{"compound": "3C-silicon carbide", "system": "(H_i + Va_Si) complex, minimum-energy configuration at every charge state", "method": "HSE", "remark": "the spin is unsure; not checked against measurements", "change in formation energy at a hydrostatic volume change of -1.5% (charge -1, Fermi level at the valence band top) [meV]": 61, "change in formation energy at a hydrostatic volume change of +1.5% (charge -1, Fermi level at the valence band top) [meV]": -72, "change in formation energy at -2% biaxial strain in the (001) plane in the most favourable orientation (charge -1, Fermi level at the valence band top) [meV]": -35, "change in formation energy at +2% biaxial strain in the (001) plane in the most favourable orientation (charge -1, Fermi level at the valence band top) [meV]": -324, "change in formation energy at -1% strain under uniaxial stress along [110] in the most favourable orientation (charge -1, Fermi level at the valence band top) [meV]": -60, "change in formation energy at +1% strain under uniaxial stress along [110] in the most favourable orientation (charge -1, Fermi level at the valence band top) [meV]": -90}
{"compound": "monoclinic HfO2", "space_group": "P21/c", "system": "Lu on Hf's site next to interstitial Li, in its lowest form at each charge", "method": "HSE", "remark": "not checked against measurements", "change in formation energy at a hydrostatic volume change of -1.5% (charge 0) [meV]": 136, "change in formation energy at a hydrostatic volume change of +1.5% (charge 0) [meV]": -141, "change in formation energy at -2% biaxial strain in the (001) plane (charge 0) [meV]": 280, "change in formation energy at +2% biaxial strain in the (001) plane (charge 0) [meV]": -278, "change in formation energy at -1% strain under uniaxial stress along [100] (charge 0) [meV]": 65, "change in formation energy at +1% strain under uniaxial stress along [100] (charge 0) [meV]": -69}
{"compound": "AlN (aluminum nitride)", "system": "(Hf_Al + Ge_Al) complex, minimum-energy configuration at every charge state", "method": "HSE", "remark": "not checked against measurements", "change in formation energy at a hydrostatic volume change of -1.5% (charge -2, Fermi level at the valence band top) [meV]": 352, "change in formation energy at a hydrostatic volume change of +1.5% (charge -2, Fermi level at the valence band top) [meV]": -349, "change in formation energy at -2% biaxial strain in the (001) plane (charge -2, Fermi level at the valence band top) [meV]": 936, "change in formation energy at +2% biaxial strain in the (001) plane (charge -2, Fermi level at the valence band top) [meV]": -1018, "change in formation energy at -1% strain under uniaxial stress along [100] in the most favourable orientation (charge -2, Fermi level at the valence band top) [meV]": 164, "change in formation energy at +1% strain under uniaxial stress along [100] in the most favourable orientation (charge -2, Fermi level at the valence band top) [meV]": -195}